Simulation summary

Crystal, Space group, Method, Result
Al1 Li1 Pt1 Sc1, "F-43m, cubic", r2SCAN meta-GGA, DOS at the Fermi level 0.72 per eV per atom
MgZr2F10, C2/c, r2SCAN meta-GGA, "number of electrons in occupied 4d states per Zr atom 1.4; zirconium 4d band centre (filled states only, valence band top at zero) -2.87 eV; number of electrons in occupied 2p states per F atom 5.6; fluorine 2p band centre (filled states only, valence band top at zero) -1.65 eV"
Mg2 O1 Se1, "Pmmn, orthorhombic", GW (G0W0@r2SCAN), computed smallest direct gap 4.57 eV; renormalisation factor Z at the valence-band maximum 0.80; renormalisation factor Z at the conduction-band minimum 0.83; computed electronic band gap Eg with SOC included 4.50 eV; computed lowest direct energy gap with spin–orbit effects 4.53 eV
Ba6 P1 Sb2 Se1, "P2_1/c, monoclinic", r2SCAN+rVV10, net spin magnetic moment including spin–orbit interaction 0.96 μB per formula unit
Pt1 Se1 Te2 Y4, "P2/m, monoclinic", r2SCAN+rVV10, (ρλ)_max (worst transport axis) 43.5 ×10⁻¹⁶ Ω m²
TaV5C4, C2/m, r2SCAN meta-GGA, reflectance at a wavelength of 450 nm 50 %; reflectance at a wavelength of 550 nm 54 %; reflectance at a wavelength of 633 nm 53 %; reflectance at a wavelength of 650 nm 54 %
KMnGa2(PO4)3·2H2O, C2/c, r2SCAN+U, me* at 15° from the ab-plane normal 0.45 mₑ; electron effective mass along the b axis 0.47 mₑ; effective mass mn* for electrons 15° away from the a axis 0.52 mₑ
TlMnInI4, P21/m, r2SCAN+U+rVV10 shifted to the HSE06 gap, RI (long-wavelength limit) 2.29; high-frequency dielectric constant 5.25; refractive index at 589 nm 2.45; double refraction at long wavelengths 0.139; double refraction for 589 nm light 0.175; Abbe number Vd 11
Au3 Ge1 Sn4 Sr2, "P-4m2, tetragonal", r2SCAN meta-GGA, avg. Bader charge (Sr) 1.46 e; avg. Bader charge (Au) -1.12 e; avg. Bader charge (Sn) 0.21 e; avg. Bader charge (Ge) -0.41 e
F3 In1 Sn1, "P2_1/m, monoclinic", r2SCAN+rVV10, "number of electrons in occupied 5s states per In atom 1.6; indium 5s band centre (filled states only, valence band top at zero) -2.51 eV; number of electrons in occupied 5p states per In atom 0.7; indium 5p band centre (filled states only, valence band top at zero) -4.01 eV; number of electrons in occupied 5s states per Sn atom 1.6; tin 5s band centre (filled states only, valence band top at zero) -4.83 eV"
B2 Mg1 Rh5 Sc2, "P4/mbm, tetragonal", r2SCAN meta-GGA, ε′(633 nm) 3.9; imaginary part of the dielectric function at 633 nm 20
Li5 O4 Pt1, "P-1, triclinic", HSE06 hybrid DFT, largest magnitude of the magnetisation integrated over one Pt-centred atomic sphere 0.47 Bohr magnetons